According to B2GP-PLYP-D3(BJ)//ωB97X-D3(BJ), the unimolecular decomposition of AlFBr(g) to AlBr(g) and F(g) (remark: not checked against measurements) has a bond dissociation energy at 0 K of 4.65 eV.
At the r2SCAN on r2SCAN+rVV10 geometries level, a C atom (in a molecule with no bond to the surface; bonded to 3 H and N; one of 8 alike) of intact adsorbed Zr(NMe2)4 on amorphous SiO2 surface with Si-CH3 species at an areal density of 4.1 nm⁻² (coverage 0.69 per nm²) (remark: one small patch, and a learned potential made the glass) shows a Bader charge of C (ground state) of 0.42 e, a Bader charge of C (with the core hole, counting its charge) of -0.74 e, an adsorbate's gain of Bader electrons with the core hole (which overstates the charge transfer) of 0.03 and a range of the initial-state C 1s shifts over the like atoms (highest less lowest) of 0.31 eV.
At the LAK on r2SCAN geometries level, an In atom (bonded to 6 O; 3.48 Å from the defect) at an O vacancy holding one H (charge +1; as H on metal; the missing O was bonded to 3 In; nearest metals In at 2.1 Å, In at 2.3 Å, In at 3.1 Å, In at 3.7 Å and In at 3.9 Å) in In2O3 in the amorphous phase (remark: such values missed their lab check, which had only other elements; a learned potential made the glass; includes a lasting rearrangement of the glass) shows a quadrupole coupling C_Q of ¹¹⁵In of -146 MHz.
At the r2SCAN+rVV10 level, trifluoroacetylacetone (enol) adsorbed on bare Ir(111) (coverage 0.98 per nm², intact) shows a deformation energy of the surface of 0.19 eV, a deformation energy of the adsorbate of 2.68 eV, an interaction energy of the deformed adsorbate and surface of -4.80 eV and a nonlocal dispersion term of the adsorption energy of -0.80 eV.
At the r2SCAN+rVV10 level, an N atom (bonded to 2 C and Zr, and to Ga of the surface; N-C 1.47 Å, N-Zr 2.35 Å, N-surface Ga 2.16 Å) of intact adsorbed ZrCp(NMe2)3 on amorphous InGaZnO4 with 6.9 OH per nm² (coverage 0.86 per nm²) (remark: one small patch, and a learned potential made the glass; the surface is metastable, as it has a lower form; at best metastable, as a reacted form is lower) shows a height above the adsorbate-free surface's top heavy atom of -0.1 Å.
At the r2SCAN-D4//ωB97X-D3(BJ) level, the gas-phase dissociation PHMe → PMe + H (remark: not checked against measurements) shows a bond dissociation energy at 0 K of 3.15 eV.
According to r2SCAN+rVV10, antipolar orthorhombic (Pbca) ZrO2 with Gd on 6.25% of the cation sites and Nb on 6.25% of the cation sites (stress-free, one quasi-random Zr28Gd2Nb2O64 cell) (remark: not checked against measurements) has a shortest edge of the pseudocubic cell of 5.046 Å, a middle edge of the pseudocubic cell of 5.097 Å and a longest edge of the pseudocubic cell of 5.267 Å.
According to PBEsol on HSE06 geometries, manganese on the hafnium site (Mn_{Hf}) in monoclinic HfO2 (charge 0, spin 3/2, about C1 symmetry, nucleus: O with 1 Mn at 2.03 Å and 3 Hf at 2.16 to 2.27 Å, 2.03 Å from the atom with the most spin) has an isotropic ¹⁷O hyperfine coupling a of 0.76 MHz, an axial ¹⁷O hyperfine coupling b (A∥ = a + 2b) of 1.65 MHz, a quadrupole coupling eQVzz/h of ¹⁷O of -3.37 MHz and a net spin on the atom (in its Voronoi cell) of -0.004 electrons.
According to PBEsol, Cu (Fm-3m) (under a constant hydrostatic tension of 2 GPa, in tension along [111], other stresses relaxed, stress and strain counted from the hydrostatic state) (remark: past the first instability in r2SCAN) has a true tensile stress (at 27.5% tensile strain) of 23.1 GPa.
At the r2SCAN+rVV10 level, chromium on the gallium site (Cr_{Ga}) in cubic GaSb shows a unpaired electrons (charge 0) of 3, a unpaired electrons (charge -1) of 4, a local moment on the Cr atom (charge 0, in its PAW sphere) of 3.21 μB and a local moment on the Cr atom (charge -1, in its PAW sphere) of 3.37 μB.
According to transition-state theory on r2SCAN+rVV10, SiH4 adsorbed on amorphous Al2O3 with 7.2 OH/nm² (1.11 nm² cell) (remark: not checked against measurements; includes a surface proton's move; one patch of a glass that a learned potential made; the slab has a lower form) has a Arrhenius activation energy of molecular desorption (250 °C) of 0.33 eV, a log10 of the prefactor of molecular desorption in s⁻¹ (250 °C) of 14.7, a log10 of the rate constant of molecular desorption in s⁻¹ (150 °C) of 10.8, a log10 of the rate constant of molecular desorption in s⁻¹ (250 °C) of 11.5, a log10 of the rate constant of molecular desorption in s⁻¹ (350 °C) of 12.0 and a log10 of the rate constant of molecular desorption in s⁻¹ (450 °C) of 12.3.
At the transition-state theory on rev-vdW-DF2//r2SCAN+rVV10 level, the reaction O-[C6H11]* + MoCl5 → O-MoCl4* + [C6H11]Cl at a full inhibitor layer of 3-hexyne (bound by hexyne + H* → C6H11*; 2.7 per nm²), less one molecule per cell, on amorphous MoO3 with 4.1 × 10¹⁴ OH/cm² (model of Mo native oxide) (1.46 nm² cell, gas at 10 Pa) (remark: not checked against measurements; from a constrained structure, not a true saddle; one patch of a glass that a learned potential made; with estimated vibrations) shows a log10 of the rate constant of the reaction from the adsorbed state in s⁻¹ (400 °C) of -2.3.
According to PBEsol, Al0.83Sc0.17N (wurtzite), In content 12.5% of cation sites (stress-free, one quasi-random Al34Sc8In6N48 cell, single domain) (remark: not checked against measurements) has a piezoelectric constant e33 of 1.83 C/m², a piezoelectric constant e31 of -0.67 C/m², a piezoelectric constant e15 of -0.34 C/m² and a piezoelectric constant e31,f of a clamped film of -1.51 C/m².
According to PBEsol, the band of the bend of SiH bonded to two Ge and Si (2 modes per cell) at the reacting site after the step GeH4(g) → GeH3* + H* (at the two atoms of one dimer (bare Si and bare Si)) on clean Si0.5Ge0.5(001)-2×1 (2.5 nm² cell) (remark: not checked against measurements; the product may have lower forms; rough, from few k-points) has an infrared intensity (per cell, summed over both in-plane directions) of 710 km/mol.
According to HSE06, chromium on the gallium site (Cr_{Ga}) in CuAu-ordered GaAlAs2 (an ordered alloy, with the pure elements as reservoirs) (remark: a hybrid suits this metal reservoir poorly; not checked against measurements) has a formation energy with Fermi level in mid gap of 1.41 eV, a most stable charge with Fermi level in mid gap of -1 e, a formation energy with Fermi level at valence band top (charge +1) of 1.35 eV, a formation energy with Fermi level at valence band top (charge 0) of 1.54 eV, a formation energy with Fermi level at valence band top (charge -1) of 2.33 eV and a formation energy with Fermi level at valence band top (charge -2) of 4.12 eV.
At the DD-PBE0 level, oxygen vacancy in 2:1:3 amorphous In-Ga-Zn oxide (In:Ga:Zn cation ratio) (162-atom sample no. 4, Fermi level at the conduction band minimum, against ½O2) (remark: a learned potential made the glass; not checked against measurements) shows a formation energy at the most stable site (charge 0) of 2.48 eV.
According to ωB97M-V//PBE0-D3(BJ), the gas-phase reaction Pt(MeCp)Me3 + HF → PtMe3F + MeCpH (remark: not checked against measurements; the saddle lies below the separated products; the barrier from the reactants' complex may be much higher) has an activation enthalpy at 298 K (one step, from separated reactants) of 62.2 kJ/mol, a Gibbs energy of activation at 298 K and 1 bar (one step, from separated reactants) of 106 kJ/mol, a Gibbs energy of activation at 500 K and 1 bar (one step, from separated reactants) of 137 kJ/mol and a Gibbs energy of activation at 700 K and 1 bar (one step, from separated reactants) of 168 kJ/mol.
According to ωB97X-D3(BJ), gaseous SeBr4⁺ (doublet, rearranged, cation of: selenium tetrabromide) has a shortest Se-Br distance of 2.226 Å.
At the PBE0-D3(BJ)//ωB97X-D3(BJ) level, TeH(SiH3) → TeH + SiH3 (gas phase) (remark: not checked against measurements) shows a bond dissociation energy at 0 K of 2.63 eV.
At the TASK level, oxygen vacancy near the a-SiO2/a-InGaZnO4 interface (model 2) (1.3 Å into the amorphous InGaZnO4 from interface 2, at a site bonded to 2 In + 1 Zn) (remark: one site in one model; the glass itself may hold the carrier; a lower structure may be missing; the same calculation in HSE06 missed its lab check) shows a transition level above valence band of amorphous InGaZnO4 (+2/0) of 1.97 eV.
According to r2SCAN+rVV10, polar orthorhombic (Pca21) Hf0.5Zr0.5O2 with Pb on 9.38% of the cation sites and compensating vacancies on 4.69% of the O sites (stress-free, one quasi-random Zr15Hf14Pb3O61 cell, lowest unconstrained path found for polarization reversal in 32 formula units) has a volume per cation site (at the transition state) of 33.85 Å³ and a calculated band gap (at the transition state) of 3.22 eV.
At the r2SCAN level, H interstitial in amorphous In-Ga-O (In:Ga = 1:2) (charge -1, as a hydroxyl whose O is bonded to Ga at 2.00 Å, Ga at 2.14 Å, In at 2.32 Å, with the next O 1.59 Å from H) (remark: a learned potential made the glass; this method's wavenumbers just missed their lab check) shows a harmonic O-H stretch wavenumber of 3218 cm-1, a O-H bond length of 0.987 Å and a Bader charge of H of 0.61 e.
At the r2SCAN+rVV10 level, the reaction N-H* + MoO2Cl2 → N-MoO2Cl* + HCl at a full inhibitor layer of CF3COOH (bound by CF3COOH + NH2* → C2O2F3* + NH3; 3.4 per nm²) on a-Si3N4 surface bearing 4.3 NH2 groups and 4.3 NH groups per nm² (1.16 nm² cell) (remark: not checked against measurements; its edge-sharing tetrahedra may be unusually reactive; one patch of a glass that a learned potential made; the slab has a lower form) shows a transition-state energy (relative to the separated reactants) of 0.54 eV, an activation barrier (from the adsorbed state) of 1.37 eV, a reaction energy (from the separated reactants to the adsorbed products) of 0.23 eV and a reaction energy (from the separated reactants to the separated products) of 0.14 eV.
At the r2SCAN+rVV10 level, one NH3 molecule in amorphous Si4O5N2 (at one cell's lowest site, centred 2.43 Å from the nearest atom of the undisturbed glass, closest contact N to Si 1.84 Å, at rest) (remark: a learned potential made the glass; bonds of the glass change) shows a Bader charge of the molecule of 0.04 e, a longest bond length in the molecule of 1.033 Å, a largest displacement of an atom of the glass of 0.68 Å and a strain energy of the glass of 1.31 eV.